Computed values

Calculations on intermetallic SrHg [Pm-3m] with r2SCAN yield a density of states within about 0.2 eV of the Fermi level of 0.621 states/eV per atom and a mean Fermi velocity of 6.761 10⁵ m/s. Calculations on FPPbSn [Amm2] with r2SCAN yield a density of states within about 0.2 eV of the Fermi level of 0.193 states/eV per atom and a mean Fermi velocity of 5.323 10⁵ m/s. Calculations on intermetallic Au2In [P6_3/mmc] with PBE yield a density of states within about 0.2 eV of the Fermi level of 0.289 states/eV per atom. Calculations on the potassium scandium vanadium phosphide KSc3VP4 [P-43m] ((001) biaxial strain, ε∥ = +2.4%, ε⊥ = 0) with r2SCAN yield a density of states within about 0.2 eV of the Fermi level of 0.894 states/eV per atom. With PBEsol, we obtain for L12 Fe3Pt [Pm-3m] a density of states within about 0.2 eV of the Fermi level of 1.167 states/eV per atom, a mean Fermi velocity of 3.152 10⁵ m/s, a spin polarisation near the Fermi level of -36.11 % and a largest spin moment on one atom of 2.566 μB. In experiments on Fe3Pt (Pm-3m), the ordered moment is 2.7 μB (Cu3Au type, for Fe, 4.2 K, atomically ordered). With r2SCAN, we obtain for Hf3In2Ga3 [P-6m2] a density of states within about 0.2 eV of the Fermi level of 0.492 states/eV per atom. With revPBE, we obtain for AsCu3SSe3 [R3m] (fixed Cu3TaSe3S cell) a density of states within about 0.2 eV of the Fermi level of 0.648 states/eV per atom. With LDA, we obtain for B3InN2P2 [P3m1] a density of states within about 0.2 eV of the Fermi level of 0.190 states/eV per atom. Calculations on Se2Te4Zr3 [P3m1] with r2SCAN+rVV10 yield a density of states within about 0.2 eV of the Fermi level of 0.220 states/eV per atom. With LDA, we obtain for the titanium tungsten silicide TiWSi4 [F222] a density of states within about 0.2 eV of the Fermi level of 0.341 states/eV per atom. Calculations on B2 CoAl [Pm-3m] (at 6 GPa) with LDA (VWN) yield a density of states within about 0.2 eV of the Fermi level of 0.387 states/eV per atom and a mean Fermi velocity of 3.083 10⁵ m/s. Calculations on the bismuth ruthenium iron oxide Bi2RuFeO6 [R3] (ε_biax = +1% in the (0001) plane) with vdW-DF-cx yield a density of states within about 0.2 eV of the Fermi level of 0.608 states/eV per atom, a spin polarisation near the Fermi level of 29.00 % and a largest spin moment on one atom of 3.558 μB. With LDA+SOC, we obtain for 1T-titanium diselenide (ε_biax = -3.6% in the (0001) plane) a density of states within about 0.2 eV of the Fermi level of 0.358 states/eV per atom and a mean Fermi velocity of 4.856 10⁵ m/s. Calculations on HfTa2W2C5 [Imm2] (+1.2% uniaxial strain along [010]) with PBEsol yield a density of states within about 0.2 eV of the Fermi level of 0.400 states/eV per atom, an energy relative to the unstrained cell of 3.005 meV/atom and a uniaxial stress, positive in tension of 7.383 GPa. Calculations on the barium zirconium telluride BaZrTe6 [Amm2] ((001) biaxial strain, ε∥ = +3%, ε⊥ = 0) with r2SCAN yield a density of states within about 0.2 eV of the Fermi level of 0.452 states/eV per atom. With LDA, we obtain for fluorite-type cobalt disilicide (ε_biax = -1% in the (001) plane) a density of states within about 0.2 eV of the Fermi level of 0.328 states/eV per atom, a mean Fermi velocity of 7.742 10⁵ m/s, an energy relative to the unstrained cell of 2.008 meV/atom and a mean in-plane stress, positive in tension of -2.506 GPa. Calculations on the thorium osmium silicide ThOs2Si2 [I4/mmm] (uniaxial strain ε = -1.5% along [001]) with PBEsol yield a density of states within about 0.2 eV of the Fermi level of 0.512 states/eV per atom, an energy relative to the unstrained cell of 2.578 meV/atom and a uniaxial stress, positive in tension of -3.458 GPa. Calculations on ScAuGe [P63mc] (+2% biaxial strain in the (11-20) plane) with PBEsol+SOC (remark: doubtful: the average over energy may be far from the value at the Fermi level itself, and can even change the other way) yield a density of states within about 0.2 eV of the Fermi level of 0.352 states/eV per atom. Calculations on a two-dimensional (2D) nanosheet of tantalum tungsten sulfide TaWS4 (in-plane strain: +2.4%, biaxial) with PBE yield a density of states within about 0.2 eV of the Fermi level of 0.374 states/eV per atom, an energy relative to the unstrained cell of 17.37 meV/atom and a mean in-plane stress, positive in tension of 3.553 N/m. With LDA, we obtain for PbSiGe [Cm] a density of states within about 0.2 eV of the Fermi level of 0.123 states/eV per atom. Calculations on Pt2Mo-type Ni2V (at 1.5 GPa) with PBE yield a density of states within about 0.2 eV of the Fermi level of 0.894 states/eV per atom, a mean Fermi velocity of 3.360 10⁵ m/s, a Drude plasma energy (mean over directions) of 5.243 eV and a resistivity times mean free path, ρλ (mean over directions) of 6.719 10⁻¹⁶ Ω m². Calculations on AsBaNiO6Sr [F-43m] (uniaxial strain ε = +3% along [001]) with WC (remark: doubtful) yield a density of states within about 0.2 eV of the Fermi level of 0.409 states/eV per atom. Calculations on Ta4Nb2N3 [C2/m] with PBE yield a density of states within about 0.2 eV of the Fermi level of 0.382 states/eV per atom. With PBE, we obtain for intermetallic NiFe [C2/m] a density of states within about 0.2 eV of the Fermi level of 0.862 states/eV per atom, a mean Fermi velocity of 3.062 10⁵ m/s, a spin polarisation near the Fermi level of -61.63 % and a largest spin moment on one atom of 2.638 μB. When Fe0.5Ni0.5 (alloy, Fm-3m) is measured, the ordered moment is 2.6 μB (for Fe, neutron diffraction and magnetometry). With LDA, we obtain for SbSe4V [P-6m2] a density of states within about 0.2 eV of the Fermi level of 0.633 states/eV per atom, a spin polarisation near the Fermi level of -19.36 % and a largest spin moment on one atom of 0.575 μB. Calculations on MoReS2Te2 [P-6m2] with PBEsol yield a density of states within about 0.2 eV of the Fermi level of 0.422 states/eV per atom. Calculations on W2MoHfSi5 [Cm] with PBEsol yield a density of states within about 0.2 eV of the Fermi level of 0.080 states/eV per atom. With r2SCAN, we obtain for intermetallic CuAl3 [C2/m] a density of states within about 0.2 eV of the Fermi level of 0.324 states/eV per atom, a mean Fermi velocity of 11.41 10⁵ m/s, a shear modulus (Hill average) of 45.65 GPa, a Young's modulus (Hill average) of 119.7 GPa, a Poisson's ratio (Hill average) of 0.311 and a longitudinal speed of sound in a polycrystal of 6.378 km/s. With MS2, we obtain for a two-dimensional (2D) nanosheet of S2SiTa2 a density of states within about 0.2 eV of the Fermi level of 0.329 states/eV per atom. With PBE, we obtain for the zirconium zinc phosphide ZrZnP [P-62m] (fixed ZrCoP cell) a density of states within about 0.2 eV of the Fermi level of 0.464 states/eV per atom. With LDA, we obtain for the tantalum tungsten nitride TaWN2 [P-6m2] (fixed TaNbN2 cell) a density of states within about 0.2 eV of the Fermi level of 0.450 states/eV per atom and a mean Fermi velocity of 5.198 10⁵ m/s. Calculations on C3NbSi2 [P3m1] with vdW-DF2 yield a density of states within about 0.2 eV of the Fermi level of 0.364 states/eV per atom.